Simulation summary

At the DFT (PBEsol) level, Ba2Ge3Te in P21/m shows a ΔH_f of -0.73 eV per atom.
At the r2SCAN meta-GGA level, ReTc3 in P-6m2 shows a ΔH_f of 0.00 eV per atom.
According to r²SCAN+rVV10 with independent particles and HSE06's gap, at long wavelengths, KZnP in P63/mmc has an independent-particle birefringence Δn in the long-wavelength limit of 0.622 and a static refractive index in the independent-particle approximation of 2.60.
According to HSE06 hybrid DFT, Ruddlesden-Popper Sr2SnO4 in I4/mmm has a ΔH_f of -2.43 eV per atom.
According to r²SCAN+rVV10, ScTe2 in P-3m1 has a cell volume per atom of 30.2 Å^3/atom.
At the DFT (PBEsol) level, hexagonal Sr2PdSiC6 in P-6m2 (wavelength: 800, thickness: 10) shows a minimum principal-axis plasma energy ħω_p,min of 1.00 eV, a reflectance at 800 nm of 66 %, a localized surface plasmon resonance quality factor −ε_1/ε_2 at 800 nm of 0.97, a lightness index L* of 78, a colour coordinate a* of 2 and a b* of 24.
At the DFT (PBEsol) level, orthorhombic LaCoC2 in Amm2 shows an ω_ln of 25.4 meV and a twice the first moment of the Eliashberg function α²F(ω) of 380 meV².
At the r²SCANh level, trigonal La3InAl2H18 in P-3 shows a D_calc of 4.21 g cm⁻³.